Computed values

According to DFT-HSE06, an Y-for-Hf substitution in polar orthorhombic hafnium dioxide (space group Pca21, No. 29) (charge 0, spin 1/2, about C1 symmetry, nucleus: Y with 7 O at 2.15 to 2.43 Å, part of the defect, 4.67 Å from the atom with the most spin) (remark: a lower, rearranged state exists; the defect's images may have set the spin's place; the electron may be partly the host's own; the isotropic part lacks core polarization) has an isotropic part of the ⁸⁹Y hyperfine tensor of -2.65 MHz and an A_dip(⁸⁹Y) (A∥ = A_iso + 2A_dip) of -1.65 MHz.